First-principles data

| compound | space group | case | functional | Δz above the unrelaxed top layer of the terrace [angstrom] | d_min(B-Cu) [angstrom] |
|---|---|---|---|---|---|
| copper | Fm3̄m, cubic | adsorbed B* on the (111) facet, (557) vicinal, no reconstruction, 12.4 Å terraces separated by close-packed, square-microfaceted A steps, one B every 7.6 Å along the step direction, bound to 4 terrace Cu midway between steps | PBEsol | 1.03 | 1.86 |